First-principles data

pristine rutile GeO2(110), recoil ejection of Ge from the surface, 1.07 nm² slab at 0 K, Ge launched along the outward normal from 1.48 Å below the top atom, 5 bonds to substrate O by r2SCAN molecular dynamics (remark: not checked against measurements) → threshold recoil energy 15.4 eV, ratio of the threshold recoil energy to the frozen-atom removal energy 1.02
one C atom on suspended h-BN monolayer with a four-atom hole around a removed N and its three neighbours, 6 rim dangling bonds each capped by one H by HSE06-D3(BJ) on r2SCAN+rVV10 geometries (remark: barely checked against measurements; a lower state that displaces an atom of the sheet isn't counted) → binding energy (at its deepest site, against the free atom, positive if bound) 3.06 eV, energy relative to an adatom on the pristine sheet (at its deepest site) -2.06 eV
reconstructed a-InGaZnO4 surface with OH, further modified with 6.9 HCl per nm², recoil ejection of ZnCl2 from the surface, recoil group: whole ZnCl2, direction: outward normal, Zn-Cl bonds to surface: 2, depth of group's Zn below highest atom: 2.13 Å, cell: 1.16 nm², temperature: 0 K by DFT-r2SCAN (remark: not checked against measurements; a learned potential made the glass) → frozen-atom removal energy (to take neutral ZnCl2 far away with every atom frozen) 3.17 eV
gaseous MgH(iPr), name: hydrido(isopropyl)magnesium by binary-encounter-Bethe (BEB) theory on G0W0 levels//ωB97X-D3(BJ) (remark: not checked against measurements) → total electron-impact ionization cross section at 10 eV 0.362 Å², total electron-impact ionization cross section at 12 eV 1.11 Å², total electron-impact ionization cross section at 15 eV 2.92 Å², total electron-impact ionization cross section at 20 eV 6.14 Å², total electron-impact ionization cross section at 30 eV 10.2 Å², total electron-impact ionization cross section at 50 eV 12.8 Å²
h-BN, O-B pair (ON–BN), at the measured lattice, charge -1, atom: B with 4 B at 1.54 to 1.94 Å, part of the defect by DFT-r2SCAN → Bader charge of B (ground state) 0.79 e, change in the Bader charge of B (from the perfect crystal) -1.43 e
aqueous-phase reaction of HF plus HCl with the low-k SiCOH model cluster Si(CH3)2(OH)–OSiH3 that breaks the Si–O bond, 3 extra explicit H2O, [preassociated etchant] = 1 M, associative mechanism by LC-ωPBE-D3(BJ)/SMD//B3LYP-D4 (remark: this method missed its lab check) → Gibbs energy barrier at 25 °C (largest rise from the reactants or any minimum reached first) 65.0 kJ/mol, log10 of the Eyring rate per bond in s⁻¹ (25 °C, 1 mol/L of preassociated etchant) 1.4
bixbyite In2O3, Te replacing O (TeO), total magnetic moment 0 μB for q = +2 and 1 μB for q = +1 by HISS (remark: one charge is never the lowest (negative U); from an extrapolated curve; such values missed their lab check) → relaxation energy (charge +1, from the geometry of charge +2) 1.18 eV, Huang Rhys factor (charge +1, from the geometry of charge +2) 42
CH2CH2OH on Ru(0001) with 1.9 chd nm⁻² preadsorbed, 1.59 nm² cell, chd: 1,3-cyclohexadiene by RPBE//rev-vdW-DF2 (remark: the same calculation in rev-vdW-DF2 missed its lab check on clean surfaces; the clean surface's cell may differ in width) → change in adsorption energy from the clean surface (positive if weaker) 0.45 eV
reaction Ni(CH2CHCH2)(Cp)* → Ni(cyclo[CCHCHCHCH])(CH2CHCH2)* + H* on Si-terminated NiSi2(111) precovered with 15.6 Ni per nm², 1.15 nm² surface supercell by harmonic transition-state theory on RPBE//rev-vdW-DF2 (remark: may be too fast, as any rise to the separated fragments isn't counted) → log10 of the forward rate constant in s⁻¹ (200 °C) 3.7, log10 of the forward rate constant in s⁻¹ (300 °C) 5.4, log10 of the forward rate constant in s⁻¹ (400 °C) 6.6, log10 of the reaction probability per collision from the gas (300 °C) -9.6
a-InGaO (In:Ga = 1:1), O atom (bonded to 3 Ga at 1.89 to 1.92 Å), quenched structure 7, no defects by DFT-r2SCAN (remark: such values missed their lab check; a learned potential made the glass) → quadrupole coupling C_Q of ¹⁷O 6.31 MHz, field-gradient asymmetry η 0.22
the reaction SiH3Cl* → SiH3* + Cl* on Si-terminated PtSi(011) (axes b < a < c) precovered with 17.7 Pt per nm², 1.58 nm² cell by r2SCAN+rVV10//rev-vdW-DF2 (remark: the same calculation in rev-vdW-DF2 missed its lab check on clean surfaces' barriers; an adsorbed state may be short-lived; it may split as it lands; the path may rise further; only an estimate, as no saddle converged; further bonds break past the saddle; the top lies below the separated reactants or products) → activation barrier from the adsorbed reactant -0.07 eV
amorphous In-Ga-Zn oxide (In:Ga:Zn = 3:2:1), Zn atom (bonded to 4 O; 2.71 Å from the defect) at interstitial H (charge +1; as a hydroxyl; nearest metals Zn at 2.4 Å, In at 2.5 Å, Zn at 2.5 Å, Ga at 2.6 Å and Zn at 2.7 Å) by HSE06 on r2SCAN geometries (remark: such values missed their lab check; a learned potential made the glass) → quadrupole coupling C_Q of ⁶⁷Zn 19.7 MHz
an extra Sr atom in amorphous AlN, charge +2, mean over cells by r2SCAN+rVV10 on r2SCAN geometries (remark: not checked against measurements; a learned potential made the glass; a lower path may be missing) → barrier to migrate 10 Å from its lowest site 4.45 eV
bare W(110) surface, ordered monolayer of the carboxylic acid C12H22O2 (R-COOH → RCOO* + ½ H2, R = undec-10-enyl), packing density 3.54 molecules/nm², 1 per supercell by BEEF-vdW on rev-vdW-DF2 geometries (remark: not checked against measurements) → work function of the uncoated surface 5.06 eV
gas-phase dissociative ionization e⁻ + ZrPh(OMe)3 → ZrPh(OMe)2 + OCH3⁺ (rearranged) + 2 e⁻ by ωB97M-V//ωB97X-D3(BJ) (remark: not checked against measurements) → thermochemical threshold energy at 0 K 12.21 eV
ZrSi2 (#63), substrate-free layer, 1.91 nm thick, parallel to the (110) plane, 32 atomic planes thick, silicon outermost on each side, initially 0.37 Å from the silicon plane beneath by DFT-r2SCAN → relaxed interlayer spacing (layers 1 and 2 from the top) 0.313 Å, relaxed interlayer spacing (layers 2 and 3 from the top) 1.012 Å, relaxed interlayer spacing (layers 3 and 4 from the top) 0.329 Å
Nb solute at the Σ5(210)[001] STGB in fcc Cu, solute at the most compressed Cu site of the GB, 1 atom per 0.86 nm² by DFT-r2SCAN (remark: this method missed its lab check) → segregation energy from a substitutional site in bulk Cu (negative if bound) -0.06 eV
SiH3Cl* → SiH2Cl* + H* over Si-terminated tetragonal MoSi2(112) in the presence of 1.8 C6H6 per nm², 1.65 nm² surface supercell by harmonic transition-state theory on rev-vdW-DF2 (remark: this method missed its lab check on clean surfaces' barriers; DFT didn't follow the whole path) → log10 of the forward rate constant in s⁻¹ (200 °C) 8.6, log10 of the forward rate constant in s⁻¹ (300 °C) 9.1, log10 of the forward rate constant in s⁻¹ (400 °C) 9.5, log10 of the reaction probability per collision from the gas (300 °C, if the layer doesn't block it) -2.2
a shorted capacitor of wurtzite Al0.67Sc0.33N (0001) between Ti-ended TiN(111) electrodes, 8 cation planes thick, ordered alloy with zigzag chains of the rarer cation, rock-salt TiN strained to fit the film, abrupt single-domain model, with 1/3 H added for each outermost cation at its top interface, at the top electrode by PBEsol with a finer k-mesh on r2SCAN+rVV10 geometries (remark: the same calculation in r2SCAN+rVV10 missed its lab check; the electrode is strained by up to 5.6%; includes any change in the interface's bonding) → change in the electron barrier on polarization switching (pointing away from the electrode minus toward it) -0.67 eV
vapor-phase ligand metathesis of NbH2Cl3 with BH3 giving NbH3Cl2 and BH2Cl by PW6B95-D3(BJ)//ωB97X-D3(BJ) (remark: not checked against measurements) → reaction enthalpy at 298 K 30.6 kJ/mol
amorphous In-Ga-Zn oxide (In:Ga:Zn = 5:1:6), Zn atom (neighbours O at 1.83, 1.90 and 1.91 Å; nearest metal Ga at 2.82 Å; 2.56 Å from the defect) at an O vacancy (charge +2; the missing O was bonded to 4 Zn; nearest metals Zn at 2.5 Å, Zn at 2.6 Å, Zn at 2.6 Å, Zn at 2.9 Å and Zn at 3.0 Å) by HSE06 on r2SCAN geometries (remark: such values missed their lab check; a learned potential made the glass) → quadrupole coupling C_Q of ⁶⁷Zn 52.1 MHz, field-gradient asymmetry η 0.54
gas-phase reaction MoCp2 + cyclo[NHSiH2NHSiH2] → MoH(cyclo[NSiH2NHSiH2])Cp2, second reactant: a molecular model of a silazane ring of two Si; surface modeled: silicon nitride by PBE0-D3(BJ)//ωB97X-D3(BJ) (remark: not checked against measurements; a structure keeps a stray imaginary mode) → reaction enthalpy at 298 K -88.0 kJ/mol
a-InGaO (In:Ga = 3:1), In atom (bonded to 6 O; 2.36 Å from the defect) at interstitial H (charge -1; as a hydroxyl; nearest metals In at 2.3 Å, In at 2.4 Å, In at 2.7 Å, In at 2.9 Å and In at 2.9 Å) by LAK on r2SCAN geometries (remark: such values missed their lab check, which had only other elements; a learned potential made the glass; metals trap two of the electrons, and in HSE06 such forms are almost never as stable as charge +1; the sign means little, as η is near 1) → quadrupole coupling C_Q of ¹¹⁵In -139 MHz
GeSe2 in non-crystalline form, one CO2 molecule, at one supercell's bottleneck, with a closest O–Se contact of 2.83 Å and its centre 2.42 Å from the nearest atom of the empty host by r2SCAN on r2SCAN+rVV10 geometries (remark: not checked against measurements; a learned potential made the glass) → barrier to permeation (highest point of the easiest path through the glass, relative to the free gas) 1.07 eV, barrier to diffusion (highest point of the easiest path through the glass, relative to the lowest site) 1.04 eV